Computed values

Task: estimate the LDA result for a (11-20) slab of trigonal Ge3SSeTe in No. 156 (7.9 Å film) (remark: doubtful: the cells may differ in a second way, such as a distortion that only some of them made, so their differences needn't come from the stated change).
Answer: calculated band gap 0.72 eV

Q: What does GGA-PBEsol give for a (10-10) slab of hexagonal InGaO3 (8.6 Å film)?
A: The surface energy is 1.01 J/m².

Q: What does GGA-PBE give for a (1 0 0) slab of monoclinic diindium trioxide in No. 12 (6.4 Å film)?
A: The mean distance to the nearest neighbour is 2.092 Å, the distance between the film's outermost nuclei is 4.460 Å and the shortest distance between two atoms is 2.071 Å.

Q: What does r2SCAN+D3(BJ)-ATM+SOC give for the (001) surface of Pt2GeSi in P21 (16.3 Å film)?
A: The work function is 4.73 eV.

Task: estimate the r2SCAN+rVV10 result for an As-on-S substitution (site 2 of 4) in monoclinic HfSn3S8 in No. 10 (12.5% As) (remark: doubtful).
Answer: net spin moment of the cell 0.121 μB and largest spin moment on one atom 0.039 μB

Task: estimate the revPBE result for monoclinic FeCoPtPdNi8 in No. 6.
Answer: density of states within about 0.4 eV of the Fermi level 1.224 states/eV per atom, spin polarisation near the Fermi level -65.67 % and largest spin moment on one atom 3.033 μB

Task: estimate the PBE+D3 result for a slab cut parallel to the (111) plane of calcium dichloride (about 8 Å thick, with Br for the outermost Cl).
Answer: ionization potential 7.40 eV

Task: estimate the GGA-PBEsol result for a (0 1 0) slab of monoclinic BiSbSeTe2 in No. 8 (4.3 Å film).
Answer: surface energy 0.28 J/m²

Q: What does r²SCAN give for a (0 1 0) slab of monoclinic In4AlGaAs6 in No. 8 (12.6 Å film)?
A: The mean distance to the nearest neighbour is 2.523 Å, the distance between the film's outermost nuclei is 10.85 Å and the shortest distance between two atoms is 2.459 Å.

In the lab, HgSe (F-43m) shows a band gap of 0.0 eV (zero-gap material).
Q: What does r²SCAN give for cinnabar-type mercury(II) selenide in No. 152?
A: The calculated smallest direct gap is 1.294 eV.

Q: What does PET-MAD-S 1.6 (machine-learned potential) give for a (1 1 0) slab of CsCl-type YRh (14.4 Å film)?
A: The surface energy is 1.41 J/m².

Q: What does PBE+D3(BJ) give for a 2D sheet of rhombohedral MgGeBr6 in No. 146 (1 layer) (remark: doubtful)?
A: The mean electron mass is 1.00 electron masses.